r2SCAN run on MnPd7Ge2 (I4/mmm), (102) surface finished: surface energy per unit area = 1.41 J/m2
r2SCAN run on AgSbTe (No. 12) finished: shear modulus μ = 13 GPa, Young's modulus = 33 GPa
r2SCAN run on TlLuTe2 (R-3m), (0001) surface finished: VBM depth below vacuum = 3.75 eV
a learned potential, on slabs that it relaxed and DFT didn't run on HgLi2Se4Si (No. 31) finished: weighted surface energy ⟨γ⟩ from the Wulff construction (slabs optimised with an ML potential, not with DFT) = 0.38 J/m2, relative area of the predominant {hkl} family on the equilibrium crystal shape (ECS), from MLIP-optimized slabs without DFT reoptimization = 46 %, equilibrium crystal shape (ECS) flatness (slabs relaxed by ML potential, not DFT) = 1.189, elongation of the Wulff construction from slabs optimized with a machine learning interatomic potential but not with DFT = 1.55, sphericity Ψ of the Wulff construction from slabs optimized with a machine-learned interatomic potential and not with DFT = 0.85